Computed values

Formula & Space group & Case & Method & Remark & Result \\
\hline
CrPtTi2 & #225 & - & GGA-PBEsol & - & ⟨v_F⟩ 2.992 10⁵ m/s; Voigt–Reuss–Hill shear modulus 77.22 GPa; E_Hill 205.9 GPa; elastic stiffness c11 355.9 GPa; elastic stiffness c12 130.8 GPa; elastic stiffness c44 59.75 GPa \\
NbSe2Br2 & C2/m & +2.4% biaxial strain in the (001) plane & r²SCAN+D3(BJ)-ATM & doubtful & electron effective mass 0.58 m₀ \\
CGeSi2 & #160 & (0001) biaxial strain, ε = -1% & GGA-PBE & - & calculated bandgap energy 0.00 eV \\
IInLiP & #160 & - & PET-OMat-S (machine-learned potential) & - & heat of formation -0.55 eV atom⁻¹ \\